DFT results

Mo$_{4}$Rh$_{2}$AlNi (space group P4/mmm) / r2SCAN meta-GGA / volume: 14.3 Å³ per atom
Cd$_{2}$HgTe$_{3}$ (space group Imm2), (010) facet, thickness t = 13.8 Å / HSE06 hybrid DFT / calculated bandgap energy: 1.49 eV
ZnSe (zinc monoselenide) (space group R3m), (11$\bar{2}$0) facet, thickness t = 4.0 Å / r2SCAN meta-GGA / E$_{vac}$ − E$_{CBM}$: 3.06 eV [experiment: ZnSe (F-43m): electron affinity = 4.1 eV]
SnSi$_{5}$C$_{3}$Ge$_{3}$ (space group Pmm2) / r2SCAN+SOC / density of states N(E) averaged over approximately E$_{F}$ ± 0.4 eV: 0.076 states/eV per atom
ScMnFe$_{4}$ (space group F$\bar{4}$3m) / r2SCAN+rVV10 / density of states N(E) averaged over approximately E$_{F}$ ± 0.4 eV: 1.128 states/eV per atom / DOS spin polarization near E$_{F}$: -55.66 % / largest on-site spin moment: 3.817 μ_B
Au5SiSb (space group P4/mmm), Ga substituting for Au (12-fold site), 1 in 20 / r2SCAN meta-GGA / density of states N(E) averaged over approximately E$_{F}$ ± 0.4 eV: 0.303 states/eV per atom
CsCl-type neptunium monoarsenide / LDA (VWN) / magnetic moment: 1.92 μ_B/atom
BaCu$_{2}$Sb$_{2}$ (space group P4/nmm) / PET-MAD-S 1.6 (machine-learned potential) / volume: 23.5 Å³ per atom
RbK₂H₂F (space group I4/mmm), (110) face, 5.6 Å film / HSE06 hybrid DFT / ionization energy: 4.25 eV
TiIrCuAl (space group F$\bar{4}$3m), (110) facet, thickness t = 10.7 Å / DFT (PBEsol) / surface energy σ: 1.95 J/m^2
ordered In$_{0.5}$Al$_{0.5}$P$_{0.75}$As$_{0.25}$ (space group P3m1), (11$\bar{2}$0) facet, thickness t = 10.1 Å / DFT (PBEsol) / E$_{vac}$ − E$_{CBM}$: 3.95 eV
ScPS$_{4}$ (scandium thiophosphate), neutral S vacancy defect (Vac$_\text{S}$) (site 2 of 4) in a sheet, supercell of 36 atoms / r2SCAN meta-GGA (remark: doubtful) / E$_{vac}$ − E$_{CBM}$: 4.51 eV